Calculated properties

V3Mn (space group Fm-3m), (110) surface, 8.2 Å film by DFT-PBEsol → density of states within about 0.2 eV of the Fermi energy 1.123 states/eV per atom
La₆In₂Sb, slab model of the (10-10) surface, about 8 Å thick (on the ordered crystal's own axes), with Al for the outermost In by DFT-r2SCAN → density of states within about 0.2 eV of the Fermi energy 1.510 states/eV per atom
GeSeTe (space group C2/m, no. 12) by r2SCAN+D3(BJ) → density of states within about 0.2 eV of the Fermi energy 0.338 states/eV per atom
Mg₂LaAu₄Zn (space group R-3m, no. 166), (11-20) surface, 6.8 Å film by r2SCAN+D3(BJ)-ATM → density of states within about 0.2 eV of the Fermi energy 0.569 states/eV per atom
Zr3Au2Zn4 (space group C2/m), (001) surface, 7.0 Å film by DFT-PBEsol → density of states within about 0.2 eV of the Fermi energy 0.614 states/eV per atom
YbFe₂Ge₂ (space group I4/mmm, no. 139), (100) surface, 7.7 Å film by DFT-HSE06 → density of states within about 0.2 eV of the Fermi energy 0.287 states/eV per atom, spin polarization near the Fermi level 16.62 %
TaNi4Ga (space group C2/m) by DFT (LDA) → density of states within about 0.2 eV of the Fermi energy 0.551 states/eV per atom
LaAuN (space group P4/nmm, no. 129) by DFT-HSE06 → density of states within about 0.2 eV of the Fermi energy 0.212 states/eV per atom
Ti₃Pd₇ (space group C2/m, no. 12), (100) surface, 20.6 Å film by DFT-PBEsol (remark: doubtful: the average over energy may be far from the value at the Fermi level itself, and can even change the other way) → density of states within about 0.2 eV of the Fermi energy 0.761 states/eV per atom
MnNiCu2 (space group I-4m2), (100) surface, 7.2 Å film by DFT-PBEsol → density of states within about 0.2 eV of the Fermi energy 0.525 states/eV per atom, spin polarization near the Fermi level -40.62 %, largest single-site spin moment (m_max) 3.862 μ_B
Mg₄ScZn₅ (space group P4/mmm, no. 123) by DFT (LDA) (remark: doubtful) → density of states within about 0.2 eV of the Fermi energy 0.425 states/eV per atom
Mg₄Cu₅Zn (space group P4/mmm, no. 123), (110) surface, 8.7 Å film by DFT-r2SCAN → density of states within about 0.2 eV of the Fermi energy 0.369 states/eV per atom
WSnS₄ (space group C2/m, no. 12), two-dimensional crystal, 1 layer by r2SCAN+D3(BJ) → density of states within about 0.2 eV of the Fermi energy 0.263 states/eV per atom
ZrNb₂N (space group P4/nmm, no. 129), (100) surface, 8.2 Å film by DFT-r2SCAN → density of states within about 0.2 eV of the Fermi energy 0.743 states/eV per atom
W₅Ag, slab model of the (010) surface, about 14 Å thick ({100} on the underlying cubic axes), with Re for the outermost W by DFT-PBEsol → density of states within about 0.2 eV of the Fermi energy 0.916 states/eV per atom
HfZrAuAg (space group P4mm, no. 99), (110) surface, 12.2 Å film by DFT (LDA) → density of states within about 0.2 eV of the Fermi energy 0.684 states/eV per atom
TaNi₂Al₃ (space group P4/mmm, no. 123), (110) surface, 6.1 Å film by DFT-HSE06 → density of states within about 0.2 eV of the Fermi energy 0.494 states/eV per atom
In₃Sb₂ (space group P-3m1, no. 164) by DFT-PBEsol → density of states within about 0.2 eV of the Fermi energy 0.361 states/eV per atom
Hf₂AsP (space group P6₃/mmc, no. 194) by DFT (LDA) → density of states within about 0.2 eV of the Fermi energy 0.229 states/eV per atom
LaPdSn (space group Pnma, no. 62), (001) surface, 15.8 Å film by DFT-HSE06 → density of states within about 0.2 eV of the Fermi energy 0.445 states/eV per atom
LaRuFeP₂ (space group I-4m2, no. 119) by DFT (LDA) → density of states within about 0.2 eV of the Fermi energy 0.671 states/eV per atom
BaNi₃ (space group P6₃/mmc, no. 194), (11-20) surface, 10.2 Å film by DFT-r2SCAN → density of states within about 0.2 eV of the Fermi energy 1.159 states/eV per atom
Y₂Pt₆Al, slab model of the (001) surface, about 12 Å thick (on the ordered crystal's own axes), with Cu for the outermost Pt by AM05 → density of states within about 0.2 eV of the Fermi energy 0.423 states/eV per atom
Au2AgZn (space group R-3m), (11-20) surface, 13.1 Å film by DFT-PBEsol → density of states within about 0.2 eV of the Fermi energy 0.272 states/eV per atom
Sc₄GaC₂Sb (space group P-6m2, no. 187), (11-20) surface, 6.6 Å film by DFT (LDA) → density of states within about 0.2 eV of the Fermi energy 0.281 states/eV per atom
Au₈Ag₃ (space group C2/m, no. 12), (100) surface, 4.4 Å film by DFT-r2SCAN → density of states within about 0.2 eV of the Fermi energy 0.270 states/eV per atom
ZrTaRu, slab model of the (110) surface, about 11 Å thick, with Co for the outermost Ru by DFT-r2SCAN → density of states within about 0.2 eV of the Fermi energy 0.579 states/eV per atom, spin polarization near the Fermi level 11.12 %, largest single-site spin moment (m_max) 1.373 μ_B
NdZnAsO (space group P4/nmm, no. 129), (100) surface, 4.0 Å film by DFT-PBEsol → density of states within about 0.2 eV of the Fermi energy 1.000 states/eV per atom, spin polarization near the Fermi level 92.68 %
MgIn2Ga2 (space group P4/mbm), (100) surface, 10.8 Å film by DFT-r2SCAN → density of states within about 0.2 eV of the Fermi energy 0.388 states/eV per atom
VPd, slab model of the (001) surface, about 12 Å thick by vdW-DF-cx → density of states within about 0.2 eV of the Fermi energy 1.265 states/eV per atom
RhCo₄ (space group I4/mmm, no. 139) by DFT-PBEsol → density of states within about 0.2 eV of the Fermi energy 1.327 states/eV per atom, spin polarization near the Fermi level -39.17 %, Hill-averaged shear modulus GH 113.4 GPa, polycrystalline Young's modulus (Hill) 293.7 GPa, elastic stiffness coefficient c11 418.3 GPa, elastic stiffness coefficient c12 100.2 GPa
Zr₂CoGe₂ (space group C2/m, no. 12), (010) surface, 5.9 Å film by DFT-HSE06 → density of states within about 0.2 eV of the Fermi energy 0.600 states/eV per atom